Calculated properties

SrBi3Fe3TiO12 (space group R3) by r²SCAN+U -> Vzz(Sr) 4.61 ×10²¹ V/m², strontium electric field gradient (EFG) asymmetry parameter 0.00, magnitude of the Sr quadrupole coupling constant 34.0 MHz, maximum strontium nuclear quadrupole resonance (NQR) frequency 5.67 MHz, Vzz(Ti) 1.96 ×10²¹ V/m², titanium electric field gradient (EFG) asymmetry parameter 0.00
Tl2PaI4Br2 (space group C2/m) by r²SCAN+rVV10 -> Vzz(Br) 3.09 ×10²¹ V/m², bromine electric field gradient (EFG) asymmetry parameter 0.30, magnitude of the Br quadrupole coupling constant 23.0 MHz, maximum bromine nuclear quadrupole resonance (NQR) frequency 11.7 MHz